DFT results

Task: estimate the TASK result for rhombohedral Mn3PtS8 (manganese platinum sulfide) (#166).
Answer: maximum local spin moment 3.574 μB

Task: estimate the HSE06 result for a 2D slab of rhombohedral BiAsSe3 (#160) (3 ML).
Answer: calculated band gap Eg 0.9 eV

Task: estimate the HSE06 result for orthorhombic Sr-Pt-Zn compound Sr3Pt4Zn4 (#71) (remark: doubtful).
Answer: N(E) within ~0.4 eV of EF 0.278 states/eV per atom

Q: What does r²SCAN give for the (1 1 0) surface plane of tetragonal V-Pd-Ag compound VPd2Ag (#123) (7.8 Å thick film)?
A: The vacuum work function is 4.5 eV.

Q: What does MACE-MPA-0 (machine-learned potential) give for rhombohedral Ni-Ga-Al compound Ni6Ga8Al (#148)?
A: The bulk modulus B is 126 GPa.

Task: estimate the HSE06 result for the (1 0 1) surface plane of tetragonal CsHS (#87) (12.0 Å thick film).
Answer: ionization potential 5.1 eV

Task: estimate the LDA result for ZrGe (Pnma) (remark: doubtful: it includes the strain energy of another functional's geometry).
Answer: formation energy -0.9 eV/atom

Task: estimate the EAM (force field) result for the (10-10) surface of TiPdAl (P63/mmc) (15.4 Å film).
Answer: E_surf 1.3 J/m2

Q: What does vdW-DF3-opt1 give for chalcopyrite MgSnSb2 (remark: doubtful: the gap is so narrow that the bands may be inverted)?
A: The average electron effective mass is 0.03 m_0.

Q: What does r²SCAN give for orthorhombic CuAlSeTe (#24)?
A: The lattice parameter a is 5.831 Å, the cell length b is 5.834 Å and the lattice constant c is 11.50 Å.

Task: estimate the r²SCAN result for triclinic ReSi5N8 (#1) (closely spaced impurity pair) (remark: doubtful).
Answer: calculated max. energy gap near EF 0.858 eV

Q: What does HSE06 give for the (10-10) surface of NbCu2 (P6/mmm) (11.0 Å film)?
A: The calculated band gap Eg is 0.0 eV.

Task: estimate the PET-MAD-S 1.6 (machine-learned potential) result for a tantalum-for-yttrium substitution (Ta_Y) in tetragonal Y-Ru-Sn compound YRuSn3 (#107) (site fraction 1/5).
Answer: substitution energy E_sub 4.6 eV

Task: estimate the WC result for the (101) surface of scheelite-type LuVO4 (I41/a) (13.5 Å film) (remark: doubtful: it includes the strain energy of another functional's geometry).
Answer: E_surf 1.1 J/m2

Q: What does PBEsol give for rhombohedral Co-Pd compound CoPd3 (#166)?
A: The lattice parameter a is 2.698 Å, the lattice constant c is 26.05 Å, the density ρ is 11.47 g/cm3, the average nearest-neighbor distance is 2.600 Å and the min. internuclear distance is 2.567 Å.

Task: estimate the LAK result for orthorhombic Cd7ZnS8 (cadmium zinc sulfide) (#38).
Answer: calculated max. energy gap near EF 1.975 eV and calculated energy of the lowest unoccupied state relative to the highest occupied state 1.975 eV

Q: What does HSE12s give for a 2D slab of hexagonal W2N3 (tungsten nitride) (#194) (2 ML)?
A: The calculated band gap Eg is 0.0 eV.

Task: estimate the r²SCAN result for the (11-20) surface of ZrNbAlC (P-6m2) (4.8 Å film).
Answer: E_surf 2.3 J/m2

Q: What does r²SCAN give for a sheet of MgMn2Cl6 (C2/m) (1 layer) (remark: not the ground state)?
A: The EA is 3.9 eV.

Q: What does PBEsol give for monoclinic Mg2GeSiO6 (#14)?
A: The average electron effective mass is 0.45 m_0.

Task: estimate the r2SCAN+rVV10 result for a sheet of Bi5SbS2Te7 (Cm) (1 layer).
Answer: ionization potential 5.6 eV

Task: estimate the PBEsol result for the (1 1 0) surface plane of cubic Mo-Co-Al compound MoCo2Al (#225) (6.2 Å thick film).
Answer: vacuum work function 4.7 eV

Q: What does PBEsol give for a hydrogen-for-oxygen substitution (H_O) (2-fold site) in rhombohedral Ba3As2O8 (#166) (site fraction 1/16)?
A: The total spin magnetic moment of the cell is 1 μB.

Q: What does r2SCAN-L give for the (11-20) surface plane of rhombohedral CsBrF6 (#166) (5.8 Å thick film) (remark: doubtful: it includes the strain energy of another functional's geometry)?
A: The E_surf is 0.1 J/m2.